ordered Ga0.875Al0.125P [Pm], V_P^{×} center (site 4 of 6), 32-atom supercell by LDA (remark: doubtful: the moment doesn't fit the electron count, so bands are partly filled on this k-mesh) -> net μ_spin per cell 0.746 Bohr magnetons, largest local spin magnetic moment μ_spin 0.087 Bohr magnetons